ordered Hf$_{0.5}$Ti$_{0.5}$N (space group P$\bar{6}$m2, No. 187) by PBE → volume 10.7 Å³ per atom